Calculated properties

- FeB-type TiSi, (001) surface, 9.9 Å thick layer: DFT (LDA) surface energy 2.85 J m-2
- CdHgS2 [P3m1]: MACE-MPA-0 (machine-learned potential) cell volume per atom 26.7 Å3/atom
- rhombohedral In2O3, (0001) surface, 4.9 Å thick layer: HSE06@PBE calculated energy band gap 2.60 eV [measured: bulk In2O3 (corundum type, R-3c): band gap 3.0 eV (approximate)]
- HfZr2N3 [I4/mmm], (110) surface, 9.2 Å film: rev-vdW-DF2 electron work function 2.49 eV